DFT results

Formula; Space group; Theory; Elongation ratio of the Wulff shape; Flatness of the equilibrium crystal habit; Fractional area of the dominant set of symmetry-equivalent faces on the Wulff polyhedron [%]; Wulff-averaged surface energy [J/m2]; Formation energy at a particle size of 5 nm [eV atom⁻¹]; ECS sphericity
orthorhombic barium lutetium oxide BaLu2O4; Pnma; r2SCAN; 1.11; 1.018; 21; 1.12; -3.443; 0.93